Simulation summary

LDA predicts that a 6-layer stack of BN in Ab Bc Ab Ca Ab Bc stacking (sites labeled bottom to top, uppercase for anions and lowercase for cations) (remark: not checked against measurements) has a site-averaged electrostatic potential difference φ_2 − φ_1 (layers indexed bottom to top) of 157.5 mV, a site-averaged electrostatic potential difference φ_3 − φ_2 (layers indexed bottom to top) of -141.6 mV, a site-averaged electrostatic potential difference φ_4 − φ_3 (layers indexed bottom to top) of -142.8 mV, a site-averaged electrostatic potential difference φ_5 − φ_4 (layers indexed bottom to top) of 142.8 mV and a site-averaged electrostatic potential difference φ_6 − φ_5 (layers indexed bottom to top) of 131.3 mV.